Calculated properties

formula & space group & case & theory & remark & net magnetic moment μ [μB per atom] \\
\hline
Mn1 O3 Ti1 & No. 161 & - & optB88-vdW & not the ground state & 1.0 \\
Fe2 Hf1 Mg1 Re2 & No. 6 & - & AM05 & - & 0.3 \\
Cr1 Cu1 In1 Ru1 & No. 99 & (110) surface, film 9.1 angstroms in thickness & PBEsol & not the ground state; doubtful & 0.1 \\
B2 CoFe & No. 221 & (110) surface, film 15.8 angstroms in thickness & PBEsol & - & 2.2 \\